Simulation summary

At the rev-vdW-DF2 level, 1,2,4-triazole adsorbed on Mo(110), with half a layer of O in threefold hollows (2×1) (coverage 0.89 × 10¹⁴ cm⁻², molecular state) shows a min. d(N–Mo), adsorbate N to surface Mo of 2.27 Å.